Simulation summary

## Hf(0001) coating on tetragonal zirconia-type HfO2(101)
r2SCAN+rVV10 results
interface spacing: 1.19 angstrom

## Ru(0001) coating on LiGaO2(010)
r2SCAN+rVV10 results
interface spacing: 1.80 angstrom

## Pt(111) coating on LaAlO3(10−14)
r2SCAN+rVV10 results
interface spacing: 1.98 angstrom

## Co(0001) coating on brookite-type TiO2(110)
r2SCAN+rVV10 results
interface spacing: 1.54 angstrom

## Nb(110) coating on NaCl(001)
r2SCAN+rVV10 results
interface spacing: 2.98 angstrom

## Ni(111) coating on InTaO4(010)
r2SCAN+rVV10 results
interface spacing: 1.82 angstrom

## Sn(100) on SrO(110) (rock salt structure)
r2SCAN+rVV10 results
interface spacing: 2.51 angstrom

## Re(0001) coating on corundum-type Al2O3(01−12)
r2SCAN+rVV10 results
interface spacing: 2.18 angstrom

## Tl(0001) coating on K-terminated KMgF3(001)
r2SCAN+rVV10 results
interface spacing: 3.28 angstrom

## Mo(110) coating on YF3(111)
r2SCAN+rVV10 results
interface spacing: 2.18 angstrom

## Bi(0001) coating on CaSnO3(001)
r2SCAN+rVV10 results
interface spacing: 2.36 angstrom

## Zn(0001) coating on LiTaO3(11−20)
r2SCAN+rVV10 results
interface spacing: 2.39 angstrom